First-principles data

NbSe2 (0001) [P63/mmc]/NbIr3 (111) [Pm-3m] stack
functional: r2SCAN+rVV10
work of separation W_sep: 1.99 J/m^2
shortest interfacial contact distance: 2.51 Å
work function of the film minus that of the substrate: 0.55 eV

Im-3m Cs(100) on R-3m RbNdO2(0001)
functional: r2SCAN+rVV10
remark: this method failed a lab check: work of separation
work of separation W_sep: 0.49 J/m^2

LaSb (100) [Fm-3m]/V2B3 (010) [Cmcm] stack
functional: r2SCAN+rVV10
work of separation W_sep: 2.10 J/m^2
shortest interfacial contact distance: 2.48 Å
work function of the film minus that of the substrate: -0.17 eV

DyH2 (111) [Fm-3m]/PtCoO2 (01-12) [R-3m] stack
functional: r2SCAN+rVV10
work of separation W_sep: 3.08 J/m^2
shortest interfacial contact distance: 1.63 Å
work function of the film minus that of the substrate: -2.03 eV

film of Ce (001) on Zr-ended aluminium diboride-structured ZrB2 (0001)
functional: r2SCAN+rVV10
work of separation W_sep: 2.82 J/m^2
effective work of adhesion min(W_sep, 2γ_metal): 2.82 J/m^2
equilibrium contact angle: 22 deg
interfacial separation: 2.89 Å

Al (110) [Fm-3m]/Ca3SnO (110) [Pm-3m] stack
functional: r2SCAN+rVV10
remark: this method failed a lab check: work of separation
work of separation W_sep: 1.38 J/m^2

Os(0001) on HfO2(111) (baddeleyite structure)
functional: r2SCAN+rVV10
remark: this method failed a lab check: a work of adhesion's change between two substrates
work of separation W_sep: 1.55 J/m^2
effective work of adhesion min(W_sep, 2γ_metal): 1.55 J/m^2
equilibrium contact angle: 125 deg

NbN (100) [Fm-3m]/Ga2AsP (100) [P-4m2] [zincblende (110)] stack
functional: r2SCAN+rVV10
remark: this method failed a lab check: work of separation
work of separation W_sep: 1.25 J/m^2

Fm-3m BaTe(100) on P-4m2 Ga2AsP(001) [zincblende (100)]
functional: r2SCAN+rVV10
work of separation W_sep: 0.54 J/m^2
shortest interfacial contact distance: 2.71 Å
interface dipole (ID): -1.14 eV

film of CuAu (101) on Si3N4 (0001) (α-silicon nitride type)
functional: r2SCAN+rVV10
remark: this method failed its lab check
work of separation W_sep: 0.76 J/m^2
effective work of adhesion min(W_sep, 2γ_metal): 0.76 J/m^2
equilibrium contact angle: 118 deg

Fd-3m ZnGa2O4(111) on R-3c InF3(01-12)
functional: r2SCAN+rVV10
work of separation W_sep: 1.70 J/m^2
shortest interfacial contact distance: 1.89 Å
interface dipole (ID): -0.31 eV

TaB2 (10-11) [P6/mmm]/Mg2PN3 (100) [Cmc21] stack
functional: r2SCAN+rVV10
remark: this method failed a lab check: work of separation
work of separation W_sep: 1.07 J/m^2

Nb3Al2C (110) [P4132]/BN (110) [F-43m] stack
functional: r2SCAN+rVV10
remark: this method failed a lab check: work of separation
work of separation W_sep: 1.87 J/m^2

TiN(001) on Ta2C(01−12) (anti-CdI2 structure)
functional: r2SCAN+rVV10
work of separation W_sep: 2.27 J/m^2
effective work of adhesion min(W_sep, 2γ_metal): 2.27 J/m^2
equilibrium contact angle: 74 deg
interfacial separation: 2.15 Å

HfSi (210) [Pnma]/WSi2 (001) [I4/mmm] stack
functional: r2SCAN+rVV10
work of separation W_sep: 2.73 J/m^2
shortest interfacial contact distance: 2.27 Å
work function of the film minus that of the substrate: -0.45 eV

Cr (100) [Im-3m]/Si3N4 (10-10) [P31c] stack
functional: r2SCAN+rVV10
remark: this method failed a lab check: work of separation
work of separation W_sep: 2.74 J/m^2

Au(111) on LaOBr(001) (matlockite structure)
functional: r2SCAN+rVV10
remark: this method failed a lab check: a work of adhesion's change between two substrates
work of separation W_sep: 0.38 J/m^2
effective work of adhesion min(W_sep, 2γ_metal): 0.38 J/m^2
equilibrium contact angle: 133 deg

BaMg2As2 (0001) [P-3m1]/CdP2 (100) [Pna21] stack
functional: r2SCAN+rVV10
work of separation W_sep: 0.83 J/m^2
shortest interfacial contact distance: 2.50 Å
interface dipole (ID): -0.77 eV

F-43m GaSb(110) on F-43m AlP(110)
functional: r2SCAN+rVV10
work of separation W_sep: 0.81 J/m^2
shortest interfacial contact distance: 2.40 Å
interface dipole (ID): -0.31 eV

Ru (10-11) [P63/mmc]/BaB2O4 (11-20) [R3c] stack
functional: r2SCAN+rVV10
remark: this method failed a lab check: work of separation
work of separation W_sep: 0.90 J/m^2

MoSe2 (0001) [P63/mmc]/Ba2ZnSb2 (011) [Ibam] stack
functional: r2SCAN+rVV10
work of separation W_sep: 0.38 J/m^2
shortest interfacial contact distance: 3.01 Å
interface dipole (ID): 0.71 eV

F-43m GaAs(111)B on F-43m CdS(111)A, fit 3
functional: r2SCAN+rVV10
ideal work of separation: 1.60 J/m^2
shortest interfacial contact distance: 2.37 Å
interfacial dipole step Δ_dip: 0.77 eV

Sn (110) [I41/amd]/PbTiO3 (100) [P4mm] stack
functional: r2SCAN+rVV10
remark: this method failed a lab check: work of separation
work of separation W_sep: 0.59 J/m^2

C2/m As2Te3(001) on Amm2 SrNb6O16(010)
functional: r2SCAN+rVV10
work of separation W_sep: 0.49 J/m^2
shortest interfacial contact distance: 1.78 Å
interface dipole (ID): -0.84 eV

AlInP2 (112) [P-4m2] [zincblende (110)]/Ge (110) [Fd-3m] stack, coincidence cell 2
functional: r2SCAN+rVV10
ideal work of separation: 2.15 J/m^2
shortest interfacial contact distance: 2.36 Å
interfacial dipole step Δ_dip: -0.22 eV

P-4m2 AlInP2(112) [zincblende (110)] on Pmc21 AlInN2(100) [wurtzite (11-20)]
functional: r2SCAN+rVV10
work of separation W_sep: 1.53 J/m^2
shortest interfacial contact distance: 1.75 Å
interface dipole (ID): 0.81 eV

YCo5 (10-10) [P6/mmm]/MnIr (110) [P4/mmm] stack
functional: r2SCAN+rVV10
work of separation W_sep: 4.52 J/m^2
shortest interfacial contact distance: 2.29 Å
work function of the film minus that of the substrate: 0.00 eV

Fd-3m Ti2C(111) on Pm-3m LaZn(111)
functional: r2SCAN+rVV10
work of separation W_sep: 3.15 J/m^2
shortest interfacial contact distance: 2.09 Å
work function of the film minus that of the substrate: 1.65 eV

Lu2Sn2O7 (110) [Fd-3m]/PbSe (110) [Fm-3m] stack
functional: r2SCAN+rVV10
work of separation W_sep: 0.66 J/m^2
shortest interfacial contact distance: 2.21 Å
interface dipole (ID): -0.06 eV

film of NiAl (110) on CrB-structured NbB (010)
functional: r2SCAN+rVV10
work of separation W_sep: 3.80 J/m^2
effective work of adhesion min(W_sep, 2γ_metal): 3.80 J/m^2
equilibrium contact angle: 25 deg
interfacial separation: 2.13 Å

FePt (101) [P4/mmm]/K2Pt (111) [Fm-3m] stack
functional: r2SCAN+rVV10
remark: this method failed a lab check: work of separation
work of separation W_sep: 1.65 J/m^2

film of Pd (111) on scheelite-structured CaWO4 (001)
functional: r2SCAN+rVV10
remark: this method failed a lab check: a work of adhesion's change between two substrates
work of separation W_sep: 0.70 J/m^2
effective work of adhesion min(W_sep, 2γ_metal): 0.70 J/m^2
equilibrium contact angle: 129 deg